We ran mBEEF on ordered CuIn0.25Ga0.25Al0.5S2 in Amm2, no. 38 (uniaxial strain ε = -2% along [100]) and found that its calculated energy band gap is 1.23 eV.